Calculated properties

According to mBEEF, Sr2SbBr (R-3m) (remark: doubtful: it includes the strain energy of another functional's geometry) has an energy of formation of -1.7 eV per atom. At the WC level, GaPt₂V (P6₃/mmc) (remark: doubtful: it includes the strain energy of another functional's geometry) shows an energy of formation of -0.4 eV per atom. According to r2SCAN, Cr₄HfTa (F4̄3m) has an energy of formation of 0.1 eV per atom. According to PBEsol+D3, 2H-AgGaO2 (P63/mmc) has an energy of formation of -1.5 eV per atom.